Simulation summary

With HSE12s, we obtain for monoclinic TaNbPt2 (No. 12) a cell volume per atom of 16.0 Å³ per atom.